the decomposition of adsorbed SiH4 to adsorbed SiH3 and adsorbed H on silicon-terminated TiSi(210) (indexed with b < c < a) was studied in r2SCAN+rVV10//rev-vdW-DF2 (remark: the same calculation in rev-vdW-DF2 missed its lab check), where its forward barrier Ea,fwd, referenced to the adsorbed reactant equals 0.32 eV and its transition-state level on the energy profile, with the gas-phase reactant as zero equals -0.87 eV.

Within B3LYP-D4/C-PCM, the second intermediate in the aqueous cleavage of the Si-O bond of Si(OH)3-OZr(OH)3 (a cluster model of a silicate of Zr) by OH⁻ (3 further explicit waters, etchant at 1 mol/L, associative path; at this point: adduct) is found to have an internuclear distance of the scissile Si–O bond to the leaving group of 1.860 Å.

Within harmonic transition-state theory on RPBE//rev-vdW-DF2, the reaction Ti(CH3NCH2)(N(CH3)2)2(Cp)* → Ti(N(CH3)2)2(Cp)* + CH3NCH2* on Si-terminated C49-TiSi2(021) (axes a < c < b) is found to have a log10 k_fwd (s⁻¹) at 200 °C of -1.1, a log10 k_fwd (s⁻¹) at 300 °C of 1.2, a log10 k_fwd (s⁻¹) at 400 °C of 2.9 and a log₁₀(k_−1/s⁻¹), reverse step, per site with θ = 1 for each reacting adsorbate, T = 300 °C of -0.5.

Within DFT (r2SCAN), a Ga atom (neighbours O at 1.83, 1.85, 1.87 and 1.87 Å; nearest metal Zn at 2.82 Å; 4.46 Å from the defect) at an O vacancy (charge +1; the missing O was bonded to 1 Ga and 3 Zn; nearest metals Ga at 1.6 Å, Zn at 2.0 Å, Zn at 2.2 Å, Zn at 2.3 Å and Zn at 3.2 Å) in non-crystalline Ga-Zn oxide of metal composition Ga:Zn = 1:2 (remark: a learned potential made the glass; this form is never the stable one in HSE06) is found to have a s-orbital spin population in the atom's PAW sphere of 0.004 electrons, a np↑ − np↓ within the atomic PAW sphere of 0.004 electrons and a spin-up minus spin-down d occupation in the atom's PAW sphere of 0.001 electrons.

S⁻ formation via the gas-phase ion-pair process GeS + e → S⁻ + Ge⁺ + e was studied in r2SCAN-D4//ωB97X-D3(BJ) (remark: not checked against measurements), where its thermochemical threshold Eth(0 K) equals 11.52 eV.

gaseous Si(GeH3)F3⁻ (doublet, anion of: trifluoro(germyl)silane) was studied in ωB97X-D3(BJ), where its largest ∠F–Si–Ge equals 156 °.

Within r2SCAN+rVV10, the etch step (*Si)2(*SiH)GeH + H2O(g) → (*Si)2GeH(OH) + *SiH2 (H2O breaking the Ge-Si dimer bond) on H-terminated Si0.5Ge0.5(100)-(2×1) surface with one H per dimer atom (1.22 nm² cell, Ge site starting with one 1.54 Å bond to H and 2.40, 2.41 and 2.44 Å bonds to Si) (remark: one random arrangement of the alloy) is found to have a Ge-O separation at the saddle point (bond formed in the reaction) of 2.17 Å, a Si-H separation at the saddle point (bond formed in the reaction) of 2.29 Å, an O-H separation at the saddle point (bond broken in the reaction) of 1.00 Å, a Ge-Si separation at the saddle point (bond broken in the reaction) of 3.23 Å and a lower limit of the imaginary vibrational frequency at the transition state of 181 1/cm.

MeCHO adsorbed on TiN(111), with a full layer of O in the places of the next N (coverage 1.08 per nm², intact) was studied in r2SCAN+rVV10 (remark: an idealized termination; a bond of the surface opens), where its substrate deformation energy E_def,sub equals 1.49 eV, its distortion energy of the adsorbate, E_dist,ads equals 0.19 eV, its interaction energy of the deformed adsorbate and surface equals -2.32 eV and its nonlocal vdW term of the adsorption energy equals -0.12 eV.